Calculated properties

When a Zn atom (bonded to 4 O and 1 H; to 4 O without the defect; 2.12 Å from the defect) at an O vacancy with one H 2.1 Å away (charge -1; as H on metal; the missing O was bonded to 3 In and 1 Zn; the metals nearest to the vacant site are Zn at 1.7 Å, In at 1.7 Å, In at 2.1 Å, In at 2.6 Å and Zn at 3.6 Å) in amorphous In-Ga-Zn-O (In:Ga:Zn = 2:1:2) is calculated with LAK on r2SCAN geometries (remark: such values missed their lab check; a learned potential made the glass; it may ionize in a larger cell; metals trap two of the electrons, and in HSE06 such forms are almost never as stable as charge +1), the ⁶⁷Zn quadrupolar coupling constant C_Q is 19.1 MHz.

When Si occupying one C site near the interface between (1-100)-oriented 4H-SiC and its SiO2 overlayer (on the 4H-SiC side, 2.1 Å from interface 2, site with 4 Si nearest neighbors) is calculated with hybrid DFT (HSE06) (remark: one site in one model; includes a wider rearrangement of the stack; its rebonding leaves an atom further out short of a bond; not converged with the cell's size; its depth differs with its charge; this method missed its lab check; includes rebonding), the configuration-coordinate difference ΔQ between the +4 and +2 charge states is 16.0 amu^½ Å.

We ran HSE06 (partly with r2SCAN force constants) + T-matrix and Boltzmann transport on interstitial Mn (Mn_i) in 3C-SiC (space group F-43m) (charge state +2, 5 unpaired electrons, free-carrier scattering neglected, defect concentration 1 × 10²⁰ cm⁻³) (remark: the same calculation in r2SCAN missed its lab check on dopants that give free carriers; the defect's scattering is probably a little low; leaves out scattering by the defect's spin or reorientation; may not be converged in the phonon mesh) and found that its lattice thermal conductivity (T = 300 K, boundary mean free path Λ_b = 20 nm) is 27.7 W/mK, its lattice thermal conductivity (T = 300 K, boundary mean free path Λ_b = 100 nm) is 57.1 W/mK and its lattice thermal conductivity (T = 300 K, boundary mean free path Λ_b = 1000 nm) is 100 W/mK.

When MoH2(EtCp)2 adsorbed on Mo(110) precovered with 9.1 NH per nm² (simulation cell of 1.75 nm² in the surface plane) is calculated with RPBE//rev-vdW-DF2 (remark: the same calculation in rev-vdW-DF2 missed its lab check on clean surfaces; the layer rearranges into a higher form than its reference, and a lower one may exist; an adsorbate's ring lies on the surface, and has nearly left its metal; the layer has a lower arrangement that the search missed), the adsorbate binding energy (negative = attractive) is 0.94 eV.

We ran HSE06 on r2SCAN geometries on a Ga atom (bonded to 4 O; to 5 O without the defect; 1.87 Å from the defect) at an O vacancy (charge +2; the missing O was bonded to 3 Ga; nearest metals Ga at 1.9 Å, Ga at 2.2 Å, Ga at 2.8 Å, Ga at 3.0 Å and Ga at 3.3 Å) in In-Ga-O in the amorphous phase (In:Ga at. ratio 1:5) (remark: such values missed their lab check; a learned potential made the glass; includes a lasting rearrangement of the glass) and found that its nuclear quadrupole coupling constant C_Q of ⁷¹Ga is -27.9 MHz.

When a surface O atom (bonded to H and 2 Hf; accepting an H bond from O, donating an H bond to O; 0.2 Å below the adsorbate-free surface's top heavy atom) beside reacted hexafluoroacetylacetone (enol) (split into C5HF6O2 (on Hf) and H (on O)) on hydroxylated monoclinic HfO2 (001) facet with 7.6 μ-OH groups per nm² (0.95 nm⁻² coverage) is calculated with PBEsol ΔSCF on r2SCAN+rVV10 geometries (remark: its lab check passed, but had no case like this; other products may be lower), the E_B(O 1s) (adsorbate-free surface E_vac = 0, calibrated to one experimental line) is 536.54 eV and the O 1s core-level shift with respect to the substrate line is 1.13 eV.

We ran PBEsol ΔSCF on r2SCAN+rVV10 geometries on an F atom (bonded to C, and to Zr of the surface) of intact adsorbed CHF3 on hydroxylated monoclinic ZrO2 (-111) facet with 4.5 μ-OH groups per nm² (0.75 nm⁻² coverage) (remark: not checked against measurements) and found that its F 1s core-level shift (CLS) from the line of F bound to C in gas-phase CHF3 is -1.37 eV.

We ran HSE06 ΔSCF on r2SCAN+rVV10 geometries on an N atom (in C6H17N3Zr; bonded to 2 C and Zr; one of 2 alike) of the adsorbed product of the step O-Zr(NMe2)3* + O → O-Zr(NMe2)2(NMeCH2)* + OH (earlier: Zr(NMe2)4 binds at O-H and loses NMe2 as HNMe2) on α-cristobalite SiO2(101) with 4.9 single silanols per nm² (coverage 0.61 per nm²) (remark: not checked against measurements; the product may have lower forms) and found that its binding-energy shift of the N 1s photoelectron peak relative to the N site bonded to 2 C and Zr in the gas-phase TDMAZ precursor is -0.14 eV.

We ran r2SCAN ΔSCF on HSE06 geometries on a Si atom (bonded to 3 N at 1.75 to 1.85 Å and 2 Si at 2.28 to 2.47 Å; 1.3 Å from the defect's centre; 4.7 Å into the amorphous Si3N4 from the interface at the N face (000-1) of GaN) at an N vacancy (charge -1; 5.3 Å into the amorphous Si3N4 from the interface at the N face (000-1) of GaN) in a stack of Si3N4 on the polar planes of GaN (remark: atoms' shifts narrowly missed their lab check; one small model of the interface; the frozen core made Si's shifts 12% too large in test molecules) and found that its defect-induced shift in the Si 2p binding energy of the same atom is -1.69 eV.

We ran transition-state theory on HSE06-D3(BJ)//r2SCAN+rVV10 on the reaction O-H* + WF6 → O-WF5* + HF (first ligand exchange) on amorphous Al2O3 surface with an OH density of 7.2 nm⁻² (1.11 nm² slab cell) (remark: r2SCAN+rVV10 missed its lab check on barriers; one patch of a glass that a learned potential made; other bonds change too; the products lie above the transition state) and found that its log10(k/s⁻¹) from the adsorbed state at 100 °C is 10.5, its log10(k/s⁻¹) from the adsorbed state at 200 °C is 10.9, its log10(k/s⁻¹) from the adsorbed state at 300 °C is 11.1 and its log10(k/s⁻¹) from the adsorbed state at 400 °C is 11.2.

When an O atom (bonded to 2 Ga and 1 Zn; 3.96 Å from the defect) at an O vacancy with one H 2.0 Å away (charge -1; as H on metal; the missing O was bonded to 2 Ga and 2 Zn; the metals nearest to the vacant site are Ga at 1.5 Å, Zn at 1.6 Å, Ga at 2.0 Å, Zn at 2.7 Å and Zn at 2.8 Å) in Ga-Zn-O in the amorphous phase (Ga:Zn at. ratio 2:1) is calculated with DFT (r2SCAN) (remark: such values missed their lab check; a learned potential made the glass; metals trap two of the electrons), the oxygen-17 quadrupolar coupling C_Q is 5.21 MHz and the quadrupole asymmetry parameter η is 0.23.

When interstitial N (N_i) in cuprite Cu2O (at the energy minimum of the migration path) is calculated with DFT (PBEsol) (remark: a rival form or path lies close; the supercell may bias an open shell's anisotropy; not checked against measurements), the min eig(P_ij), elastic dipole tensor, q = +1, E_F − E_VBM = 0 (positive for expansion) is 0.1 eV, the intermediate principal value of the elastic dipole tensor (positive = expansive) for charge state +1, Fermi level at the VBM is 0.8 eV and the maximum principal elastic dipole, charge +1, E_F − E_VBM = 0 (positive for expansion) is 3.0 eV.